Computed values

Task: estimate the ωB97M-V//PBE0-D3(BJ) result for the gas-phase reaction Ga(NMe2)3 → GaH(NMe2)2 + MeN=CH2 (remark: not checked against measurements).
Answer: reaction enthalpy at 298 K 110.4 kJ/mol, Gibbs energy of reaction at 298 K and 1 bar 57 kJ/mol, Gibbs energy of reaction at 500 K and 1 bar 19 kJ/mol and Gibbs energy of reaction at 700 K and 1 bar -20 kJ/mol

Q: What does r2SCAN-D4//ωB97X-D3(BJ) give for the addition RuO4(g) + N2H4(g) → RuO3(NH2NH)(OH)(g) (remark: not checked against measurements; a species has a lower, rearranged form)?
A: The reaction enthalpy at 298 K is -14.0 kJ/mol.

Q: What does r2SCAN-D4//ωB97X-D3(BJ) give for the gas-phase oxidative addition Ru(C2H5)Cp(CO) + CH3OH → RuH(C2H5)(CH3O)Cp(CO) (remark: the same calculation in ωB97M-V missed its lab check on transition metals' reaction enthalpies; a species has a lower, rearranged form)?
A: The reaction enthalpy at 298 K is 29.8 kJ/mol.

Task: estimate the PBE0-D3(BJ) result for the gas-phase reaction SiH2(NHtBu)2 + H2O → SiH2(NHtBu)(OH) + tBuNH2 (remark: not checked against measurements).
Answer: reaction enthalpy at 298 K -37.5 kJ/mol and reaction entropy at 298 K and 1 bar 34 J/(mol K)

Q: What does ωB97M-V//PBE0-D3(BJ) give for the gas-phase reaction WCl4 + SiH4 → WHCl3 + SiH3Cl (remark: not checked against measurements)?
A: The reaction enthalpy at 298 K is 15.1 kJ/mol, the Gibbs energy of reaction at 298 K and 1 bar is 7 kJ/mol, the Gibbs energy of reaction at 500 K and 1 bar is -1 kJ/mol and the Gibbs energy of reaction at 700 K and 1 bar is -9 kJ/mol.

Q: What does r2SCAN-D4//PBE0-D3(BJ) give for the gas-phase reaction Ir(MeCp)(chd) → IrH(chd) + cyclo[C(CH2)CHCHCHCH] (chd: 1,3-cyclohexadiene) (remark: not checked against measurements)?
A: The reaction enthalpy at 298 K is 356.8 kJ/mol.

Task: estimate the CCSD(T)//PBE0-D3(BJ) result for the gas-phase reaction WBr5 + SiH4 → WHBr4 + SiH3Br (remark: not checked against measurements; spin-orbit coupling is treated only roughly).
Answer: reaction enthalpy at 298 K 5.8 kJ/mol

Q: What does ωB97M-V//ωB97X-D3(BJ) give for the protolysis reaction PtCl2(CO)2(g) + (CH3)3CNH2(g) → Pt((CH3)3CNH)Cl(CO)2(g) + HCl(g) (remark: this method missed its lab check on transition metals' reaction enthalpies)?
A: The reaction enthalpy at 298 K is 75.8 kJ/mol, the Gibbs energy of reaction at 100 °C and 1 bar is 88.4 kJ/mol, the Gibbs energy of reaction at 200 °C and 1 bar is 92.4 kJ/mol, the Gibbs energy of reaction at 300 °C and 1 bar is 96.3 kJ/mol and the Gibbs energy of reaction at 400 °C and 1 bar is 100.2 kJ/mol.

Task: estimate the RPBE//PBE0-D3(BJ) result for the gas-phase reaction PF3 → PF2 + F.
Answer: reaction enthalpy at 298 K 515.3 kJ/mol

Q: What does ωB97M(2)//PBE0-D3(BJ) give for the gas-phase reaction Ti(NEtMe)4 + H2O → Ti(NEtMe)3(OH) + HNEtMe (remark: not checked against measurements)?
A: The reaction enthalpy at 298 K is -50.8 kJ/mol.

Q: What does RPBE//PBE0-D3(BJ) give for the gas-phase reaction Al(CH3CH(CH2)CH3)2Cp → Al(CH3CH(CH2)CH3)(CH3CHCH2)Cp + CH3 (remark: not checked against measurements)?
A: The reaction enthalpy at 298 K is 276.0 kJ/mol.

Q: What does PW6B95-D3(BJ)//ωB97X-D3(BJ) give for the gas-phase insertion WF6 + SiF2 → W(SiF3)F5 (remark: the same calculation in ωB97M-V missed its lab check on transition metals' reaction enthalpies)?
A: The reaction enthalpy at 298 K is -103.1 kJ/mol.

Q: What does optB88-vdW//PBE0-D3(BJ) give for the gas-phase reaction SiHF3 → SiF2 + HF (remark: not checked against measurements)?
A: The reaction enthalpy at 298 K is 274.0 kJ/mol.

Task: estimate the PBE0-D3(BJ)//ωB97X-D3(BJ) result for Ir(Me-amd)(CO)2 + HCl → IrH(Me-amd)Cl(CO)2 (oxidative addition, gas phase) (Me-amd: N,N'-dimethylacetamidinate) (remark: the same calculation in ωB97M-V missed its lab check on transition metals' reaction enthalpies; the path may end in a higher isomer of the product).
Answer: reaction enthalpy at 298 K -72.2 kJ/mol

Task: estimate the rev-vdW-DF2//PBE0-D3(BJ) result for the gas-phase reaction CH3CHNH → CH3CN + H2 (remark: not checked against measurements).
Answer: reaction enthalpy at 298 K 38.5 kJ/mol

Q: What does ωB97M(2)//PBE0-D3(BJ) give for the gas-phase reaction Y(EtCp)3 + HF → Y(EtCp)2F + EtCpH (remark: not checked against measurements)?
A: The reaction enthalpy at 298 K is -42.9 kJ/mol.